Computed values

Compound  Space group  System  Functional  Result  lab value
BaI2  P-3m1  no spin  r2SCAN+rVV10  density 4.23 g/cm3; E_coh per atom 3.70 eV/atom  BaI2 (Pnma): cohesive energy 244.8 kcal/mol (298 K); BaI2 (orthorhombic, Pnma): density 5.15 g/cm³ (298 K)
tetragonal K5Au2AsO4  P-42m  -  r2SCAN+rVV10  ΔH_f -1.28 eV/atom  -